otherwise H-covered Si(001)-2×1, reaction Si3H8(g) → SiH(SiH3)2* + H* (dissociative adsorption) at the two atoms of one dimer (bare Si and bare Si), 2.36 nm² cell | transition-state theory on HSE06-D3(BJ)//r2SCAN+rVV10 (remark: r2SCAN+rVV10 missed its lab check on barriers) | log10 of the reaction rate per free site in s⁻¹ from the gas at 1 Torr and 400 °C: 4.6 | log10 of the reaction rate per free site in s⁻¹ from the gas at 1 Torr and 600 °C: 3.7 | log10 of the reaction rate per free site in s⁻¹ from the gas at 1 Torr and 800 °C: 3.3 | log10 of the reaction rate per free site in s⁻¹ from the gas at 1 Torr and 1000 °C: 3.0 | log10 k_ads→TS (k in s⁻¹) at 400 °C: 10.9 | log10 k_ads→TS (k in s⁻¹) at 600 °C: 11.4
otherwise hydrogen-terminated Ge(001) 2x1 surface, reaction SiH2I2(g) → SiH2I* + I* (dissociative adsorption) at the two atoms of one dimer (bare Ge and bare Ge), 2.56 nm² cell | transition-state theory on HSE06-D3(BJ)//r2SCAN+rVV10 with a ωB97M-V cluster correction (remark: r2SCAN+rVV10 missed its lab check on barriers) | log10 of the reaction rate per free site in s⁻¹ from the gas at 1 Torr and 300 °C: 4.1 | log10 of the reaction rate per free site in s⁻¹ from the gas at 1 Torr and 400 °C: 3.5 | log10 of the reaction rate per free site in s⁻¹ from the gas at 1 Torr and 500 °C: 3.1 | log10 k_ads→TS (k in s⁻¹) at 300 °C: 9.5 | log10 k_ads→TS (k in s⁻¹) at 400 °C: 9.9 | log10 k_ads→TS (k in s⁻¹) at 500 °C: 10.2